Simulation summary

CCSD(T)//ωB97X-D3(BJ) run on gas-phase dissociative electron attachment e⁻ + Hnacnac → CH3NC(CH3)CHC(CH3)NH⁻ + CH3, parent molecule: N,N'-dimethyl-2,4-pentanediimine (enamine) (remark: not checked against measurements) finished: thermochemical onset at 0 K = 1.19 eV
CCSD(T)//ωB97X-D3(BJ) run on gas-phase ion-pair formation e⁻ + Te(NH2)(NHtBu) → Te(NHtBu)⁺ + NH2⁻ + e⁻ (remark: not checked against measurements; a ground state's spin is unsure) finished: thermochemical onset at 0 K = 8.95 eV
r2SCAN-D4//ωB97X-D3(BJ) run on NiPr2⁺ (rearranged structure) + YCl2⁻ ion-pair channel of electron collisions with YCl2(NiPr2) in the gas phase (remark: not checked against measurements) finished: thermochemical onset at 0 K = 7.29 eV
r2SCAN-D4//ωB97X-D3(BJ) run on gas-phase electron-impact dissociative ionization Cr(CO)5(PF3) + e⁻ → PF3⁺ + Cr(CO)5 + 2e⁻ (remark: not checked against measurements) finished: thermochemical onset at 0 K = 12.82 eV
CCSD(T)//ωB97X-D3(BJ) run on gas-phase dissociative electron attachment e⁻ + Mg(EtCp)(OH) → Mg(EtCp)⁻ + OH (remark: not checked against measurements) finished: thermochemical onset at 0 K = 3.64 eV
CCSD(T)//ωB97X-D3(BJ) run on gas-phase dissociative electron attachment e⁻ + SiCl3(NEt2) → SiCl2(NEt2) + Cl⁻ (remark: not checked against measurements) finished: thermochemical onset at 0 K = 1.23 eV
PBE0-D3(BJ)//ωB97X-D3(BJ) run on the gas-phase dissociative ionization e⁻ + CoCp(C2Me2) → Co(C2Me2)⁺ + Cp + 2 e⁻, C2Me2: 2-butyne (remark: not checked against measurements; a ground state's spin is unsure) finished: thermochemical onset at 0 K = 9.78 eV
PBE0-D3(BJ)//ωB97X-D3(BJ) run on gas-phase ion-pair formation e⁻ + YH(OiPr)2 → Y(OiPr)2⁺ + H⁻ + e⁻ (remark: not checked against measurements) finished: thermochemical onset at 0 K = 7.48 eV
PBE0-D3(BJ)//ωB97X-D3(BJ) run on the gas-phase dissociative ionization e⁻ + ZrCl3(hfac) → ZrCl3⁺ + hfac + 2 e⁻, hfac: hexafluoroacetylacetonato (remark: not checked against measurements) finished: thermochemical onset at 0 K = 12.83 eV
CCSD(T)//ωB97X-D3(BJ) run on the gas-phase dissociative ionization e⁻ + CrCp(OH) → Cr(OH)⁺ + Cp + 2 e⁻ (remark: not checked against measurements) finished: thermochemical onset at 0 K = 11.12 eV
ωB97M-V//ωB97X-D3(BJ) run on gas-phase dissociative ionization e⁻ + ScCl2(NMe2) → ScCl(NMe2) + Cl⁺ + 2 e⁻ (remark: not checked against measurements) finished: thermochemical onset at 0 K = 18.37 eV
CCSD(T)//ωB97X-D3(BJ) run on the gas-phase dissociative ionization e⁻ + SbCl2(OiPr) → SbCl(OiPr)⁺ + Cl + 2 e⁻ (remark: not checked against measurements) finished: thermochemical onset at 0 K = 10.96 eV